Calculated properties

transition state in the aqueous cleavage of the Ge-H bond of GeH2(SiH3)-H (a cluster model of SiGe) by HF with H3O⁺, 3 further explicit waters, etchant at 1 mol/L, its parts already together, direct path with no adduct; at this point: Ge-F forms, Ge-H breaks and 3 H transfers; B3LYP-D4/C-PCM; Ge-H distance (bond to the leaving group): 1.776 Å; magnitude of the imaginary frequency: 783 cm-1; Ge-F distance (forming bond): 2.167 Å; angle between the forming bond and the bond to the leaving group: 177 degrees